According to DFT (PBEsol), EuAg2GeSi (I4mm) has an average DOS within approximately ±0.2 eV of the Fermi level of 1.392 states/eV per atom, a near-EF spin polarization of 80.32 % and a largest single-site spin moment (m_max) of 6.472 Bohr magnetons.